Calculations on CuCrSnS4 in Imma with r2SCAN yield a vibrational contribution to the free energy at 50 K of 41 meV atom⁻¹, a vibrational contribution to the free energy at 100 K of 39 meV atom⁻¹, a vibrational contribution to the free energy at 200 K of 25 meV atom⁻¹, a vibrational contribution to the free energy at 298 K of 2 meV atom⁻¹, a vibrational contribution to the free energy at 600 K of -112 meV atom⁻¹ and a vibrational contribution to the free energy at 1000 K of -321 meV atom⁻¹.

Calculations on Mn3B4 in Immm with r2SCAN yield a vibrational contribution to the free energy at 50 K of 85 meV atom⁻¹, a vibrational contribution to the free energy at 100 K of 85 meV atom⁻¹, a vibrational contribution to the free energy at 200 K of 80 meV atom⁻¹, a vibrational contribution to the free energy at 298 K of 69 meV atom⁻¹, a vibrational contribution to the free energy at 600 K of 5 meV atom⁻¹ and a vibrational contribution to the free energy at 1000 K of -134 meV atom⁻¹.

With r2SCAN, we obtain for Y4Ti3GeO14 in R-3m a vibrational contribution to the free energy at 50 K of 66 meV atom⁻¹, a vibrational contribution to the free energy at 100 K of 65 meV atom⁻¹, a vibrational contribution to the free energy at 200 K of 56 meV atom⁻¹, a vibrational contribution to the free energy at 298 K of 39 meV atom⁻¹, a vibrational contribution to the free energy at 600 K of -47 meV atom⁻¹ and a vibrational contribution to the free energy at 1000 K of -216 meV atom⁻¹.

Calculations on Ba3CaRhO6 in R-3c with r2SCAN yield a vibrational contribution to the free energy at 50 K of 49 meV atom⁻¹, a vibrational contribution to the free energy at 100 K of 46 meV atom⁻¹, a vibrational contribution to the free energy at 200 K of 34 meV atom⁻¹, a vibrational contribution to the free energy at 298 K of 12 meV atom⁻¹, a vibrational contribution to the free energy at 600 K of -95 meV atom⁻¹ and a vibrational contribution to the free energy at 1000 K of -293 meV atom⁻¹.

With r2SCAN, we obtain for α-dibismuth trimolybdenum dodecaoxide a vibrational contribution to the free energy at 50 K of 67 meV atom⁻¹, a vibrational contribution to the free energy at 100 K of 64 meV atom⁻¹, a vibrational contribution to the free energy at 200 K of 52 meV atom⁻¹, a vibrational contribution to the free energy at 298 K of 32 meV atom⁻¹, a vibrational contribution to the free energy at 600 K of -64 meV atom⁻¹ and a vibrational contribution to the free energy at 1000 K of -246 meV atom⁻¹.

Calculations on MgSiO3 in Pbcn with r2SCAN yield a vibrational contribution to the free energy at 50 K of 92 meV atom⁻¹, a vibrational contribution to the free energy at 100 K of 92 meV atom⁻¹, a vibrational contribution to the free energy at 200 K of 86 meV atom⁻¹, a vibrational contribution to the free energy at 298 K of 75 meV atom⁻¹, a vibrational contribution to the free energy at 600 K of 10 meV atom⁻¹ and a vibrational contribution to the free energy at 1000 K of -127 meV atom⁻¹.

With r2SCAN, we obtain for Zn2TeS in P-4m2 a vibrational contribution to the free energy at 50 K of 29 meV atom⁻¹, a vibrational contribution to the free energy at 100 K of 25 meV atom⁻¹, a vibrational contribution to the free energy at 200 K of 4 meV atom⁻¹, a vibrational contribution to the free energy at 298 K of -28 meV atom⁻¹, a vibrational contribution to the free energy at 600 K of -168 meV atom⁻¹ and a vibrational contribution to the free energy at 1000 K of -414 meV atom⁻¹.

With r2SCAN, we obtain for TlZrF5 in P21/c a vibrational contribution to the free energy at 50 K of 45 meV atom⁻¹, a vibrational contribution to the free energy at 100 K of 40 meV atom⁻¹, a vibrational contribution to the free energy at 200 K of 23 meV atom⁻¹, a vibrational contribution to the free energy at 298 K of -4 meV atom⁻¹, a vibrational contribution to the free energy at 600 K of -127 meV atom⁻¹ and a vibrational contribution to the free energy at 1000 K of -347 meV atom⁻¹.

Calculations on Fe(SeO4)F in P-1 with r²SCAN+U yield a vibrational contribution to the free energy at 50 K of 72 meV atom⁻¹, a vibrational contribution to the free energy at 100 K of 70 meV atom⁻¹, a vibrational contribution to the free energy at 200 K of 60 meV atom⁻¹, a vibrational contribution to the free energy at 298 K of 44 meV atom⁻¹, a vibrational contribution to the free energy at 600 K of -43 meV atom⁻¹ and a vibrational contribution to the free energy at 1000 K of -212 meV atom⁻¹.

Calculations on La(H2PO2)3 in P-1 with r2SCAN yield a vibrational contribution to the free energy at 50 K of 148 meV atom⁻¹, a vibrational contribution to the free energy at 100 K of 146 meV atom⁻¹, a vibrational contribution to the free energy at 200 K of 138 meV atom⁻¹, a vibrational contribution to the free energy at 298 K of 124 meV atom⁻¹, a vibrational contribution to the free energy at 600 K of 58 meV atom⁻¹ and a vibrational contribution to the free energy at 1000 K of -74 meV atom⁻¹.

With r²SCAN+rVV10, we obtain for Mg5Te4S in P3m1 a vibrational contribution to the free energy at 50 K of 31 meV atom⁻¹, a vibrational contribution to the free energy at 100 K of 26 meV atom⁻¹, a vibrational contribution to the free energy at 200 K of 4 meV atom⁻¹, a vibrational contribution to the free energy at 298 K of -29 meV atom⁻¹, a vibrational contribution to the free energy at 600 K of -171 meV atom⁻¹ and a vibrational contribution to the free energy at 1000 K of -418 meV atom⁻¹.

With r2SCAN, we obtain for rhombohedral gallium(III) fluoride a vibrational contribution to the free energy at 50 K of 59 meV atom⁻¹, a vibrational contribution to the free energy at 100 K of 57 meV atom⁻¹, a vibrational contribution to the free energy at 200 K of 48 meV atom⁻¹, a vibrational contribution to the free energy at 298 K of 30 meV atom⁻¹, a vibrational contribution to the free energy at 600 K of -61 meV atom⁻¹ and a vibrational contribution to the free energy at 1000 K of -239 meV atom⁻¹.